First-principles data

TiSSe (Pnma) by GGA-PBEsol => mean atomic volume 20 A^3/atom
ZnTaN2 (I41/amd, tetragonal) by TM => mean atomic volume 10 A^3/atom
RbMg4Sb3 (P4/mmm, tetragonal), 4 GPa by MS2 => mean atomic volume 27 A^3/atom
ordered Cs0.5Rb1.5Se (P-4m2, tetragonal) by SevenNet-0 (machine-learned potential) => mean atomic volume 47 A^3/atom
Co2LiSn (Fm-3m, cubic) by HSE12s (remark: doubtful: a missing or small moment may come from starting with too little spin, or none) => mean atomic volume 12 A^3/atom
Ta3Ti2W (Cmmm, orthorhombic) by HSE => mean atomic volume 17 A^3/atom
ordered Mg0.25Cd0.75Te (Amm2, orthorhombic) by WC => mean atomic volume 34 A^3/atom
RbTlSb2S4 (C2, monoclinic) by GGA-PBEsol => mean atomic volume 29 A^3/atom